Computed values

- Cs4 K1 P3 Th1 [#12]: HSE06 computed least direct gap 1.70 eV